* a-SiO$_2$ surface, OH coverage 4.1 nm⁻², reaction O-H* + (O)2Hf(C5H5)(NMe2)* → (O)3Hf(C5H5)* + HNMe2 (later ligand exchange; following O-H* + HfCp(NMe2)3 → O-Hf(C5H5)(NMe2)2* + HNMe2 and then O-H* + O-Hf(C5H5)(NMe2)2* → (O)2Hf(C5H5)(NMe2)* + HNMe2; the grafted Hf is bonded to two O of the surface), in-plane supercell area 1.45 nm²: r2SCAN+rVV10 (remark: one patch of a glass that a learned potential made) Bader net atomic charge on the reacting O atom, transition state -1.49 e, Bader net atomic charge on the reacting H atom, transition state 0.54 e, Bader net atomic charge on the reacting Hf atom, transition state 2.53 e, Bader net atomic charge on the reacting N atom, transition state -1.17 e